Simulation summary

Calculations on the band of the Si-O stretch of OH bonded to Si (mixed with the bend of OH bonded to Si; motion of the slab's own bonds; 5 modes per cell) at the reacting site after the step O-H* + HfCl4 → O-HfCl3* + HCl on Si(111), with one OH on each top Si atom (1.2 nm² cell) with PBEsol (remark: an idealized termination; the product may have lower forms) yield a mean internuclear distance r of the bonds taking part in the stretch of 1.667 Å.

With HSE06, we obtain for O vacancy with added F near the amorphous Hf0.5Zr0.5O2/amorphous SiO2 interface (1.2 Å into the amorphous Hf0.5Zr0.5O2 from interface 1) (remark: one site in one model; shallow levels aren't counted) a charge state stable throughout the band gap of amorphous Hf0.5Zr0.5O2 of 1 e.